Computed values

Compound; System; Method; Remark; Lower bound on log10(r_uptake on Ru(0001) / r_uptake on SiOCH) at 150 °C; Upper bound on log10 of the uptake-rate ratio, Ru(0001) to SiOCH, at 150 °C
adsorbate-free Ru(0001) against model SiOCH (methylated a-SiO₂, 2.8 Si-bound CH₃ and 1.4 OH per square nanometre); "initial uptake of bis(ethylcyclopentadienyl)ruthenium after the inhibitor benzotriazole (100 Pa; a full layer wherever it stays), precursor supplied at 10 Pa"; transition-state theory on rev-vdW-DF2//r2SCAN+rVV10 (no better than guessing on published processes); "this method missed its lab check on sticking probabilities; first steps on ideal surfaces, not a film's selectivity; one patch of a glass that a learned potential made; the limits are for a further step that takes 1 s or no time; the slab may have a lower form; this approach missed its lab check on selectivity; uptake on Ru(0001) may be too high; uptake on SiOCH may be too high"; 19.0; 22.0